DFT results

At the r2SCAN level, VHfF6 [R-3] shows a net magnetic moment μ of 0.00 μ_B/atom.
At the r2SCAN level, Ni3Tc2MoSi3 [Pnma] (remark: the magnetic order is undecided) shows a net magnetic moment μ of 0.08 μ_B/atom.
At the r2SCAN+rVV10 level, Bi3GaAg3Sc [Pm] shows a net magnetic moment μ of 0.00 μ_B/atom.
At the r2SCAN+rVV10 level, ZnAg2Sb [P-1] shows a net magnetic moment μ of 0.00 μ_B/atom.
At the r2SCAN level, Zn2MnAs2 [Ima2] shows a net magnetic moment μ of 0.00 μ_B/atom.
According to r2SCAN, BeHg3S4 [Pmn21] has a net magnetic moment μ of 0.00 μ_B/atom.
At the r2SCAN+rVV10 level, Pd3RuP5 [P1] shows a net magnetic moment μ of 0.00 μ_B/atom.
At the PBEsol level, MnTiN [P4/mmm] shows a net magnetic moment μ of 0.12 μ_B/atom.